| formula | case | functional | remark | initial-state Ga 1s core-level shift (CLS) from the mean Ga binding energy in the defect-free film [eV] | initial-state Ga 1s core-level binding energy shift relative to the same atom in the defect-free structure [eV] |
|---|---|---|---|---|---|
| amorphous InGaZnO4 of low density (5.53 g/cm³) | Ga atom (bonded to 4 O; 3.82 Å from the defect) at an O vacancy (charge +2; the missing O was bonded to 1 Ga and 2 Zn; nearest metals Zn at 2.3 Å, Ga at 2.3 Å, Ga at 3.0 Å, Zn at 3.2 Å and Ga at 3.8 Å) | r²SCAN | not checked against measurements; a learned potential made the glass; includes a lasting rearrangement of the glass; without the cell's charged background, about 0.2 eV higher per unit of positive charge; with the core hole its sign may differ | 0.13 | -0.09 |